When a zirconium–calcium defect pair (Zr(Al)–Ca(Al)) in aluminum nitride (charge -1, spin 1/2, about Cs symmetry, nucleus: Al with 4 N at 1.87 to 1.92 Å, 3.0 Å from the atom with the most spin) is calculated with HSE06 hybrid DFT, the quadrupole coupling eQVzz/h of ²⁷Al is -2.73 MHz, the field-gradient asymmetry η is 0.38, the net spin on the atom (in its Voronoi cell) is 0.018 electrons, the net s spin on the atom (in its PAW sphere) is 0.003 electrons and the net d spin on the atom (in its PAW sphere) is 0.006 electrons.